First-principles data

crystal & space group & method & result \\
\hline
Ni6RuPt & P4/mmm & r2SCAN & ⟨q_Bader⟩(Ni) 0.13 e; ⟨q_Bader⟩(Ru) -0.06 e; ⟨q_Bader⟩(Pt) -0.70 e \\
orthorhombic BrI2Ru & No. 40 & r2SCAN+rVV10 & ⟨q_Bader⟩(Ru) 0.60 e; ⟨q_Bader⟩(I) -0.11 e; ⟨q_Bader⟩(Br) -0.37 e \\
orthorhombic Cu2F3 & No. 44 & r2SCAN+U & ⟨q_Bader⟩(Cu) 1.12 e; ⟨q_Bader⟩(F) -0.75 e \\
cubic AgCa2Sn & No. 225 & r2SCAN & ⟨q_Bader⟩(Ca) 1.35 e; ⟨q_Bader⟩(Ag) -0.95 e; ⟨q_Bader⟩(Sn) -1.75 e \\
monoclinic Ba2BiS6U & No. 12 & r2SCAN+rVV10 & ⟨q_Bader⟩(Ba) 1.54 e; ⟨q_Bader⟩(Bi) 1.45 e; ⟨q_Bader⟩(U) 2.14 e; ⟨q_Bader⟩(S) -1.11 e \\
cubic AuPd7 & No. 225 & r2SCAN & ⟨q_Bader⟩(Pd) 0.02 e; ⟨q_Bader⟩(Au) -0.15 e \\
LaRhIrSi2 & I-4m2 & r2SCAN & ⟨q_Bader⟩(La) 1.57 e; ⟨q_Bader⟩(Rh) -0.87 e; ⟨q_Bader⟩(Ir) -1.58 e; ⟨q_Bader⟩(Si) 0.44 e \\
Y2MnAl3 & R-3m & r2SCAN & ⟨q_Bader⟩(Y) 1.42 e; ⟨q_Bader⟩(Mn) -0.70 e; ⟨q_Bader⟩(Al) -0.71 e \\
monoclinic AgF8Hg2Pd & No. 10 & r2SCAN & ⟨q_Bader⟩(Ag) 0.86 e; ⟨q_Bader⟩(Hg) 1.36 e; ⟨q_Bader⟩(Pd) 1.61 e; ⟨q_Bader⟩(F) -0.65 e \\
cubic Al16Ir7Mg6 & No. 225 & r2SCAN & ⟨q_Bader⟩(Mg) 1.54 e; ⟨q_Bader⟩(Ir) -5.37 e; ⟨q_Bader⟩(Al) 1.77 e \\
monoclinic In5Mg6Zn & No. 10 & r2SCAN & ⟨q_Bader⟩(Mg) 1.44 e; ⟨q_Bader⟩(Zn) -1.15 e; ⟨q_Bader⟩(In) -1.49 e \\
monoclinic As2CaNi3 & No. 12 & r2SCAN & ⟨q_Bader⟩(Ca) 1.40 e; ⟨q_Bader⟩(Ni) -0.01 e; ⟨q_Bader⟩(As) -0.68 e \\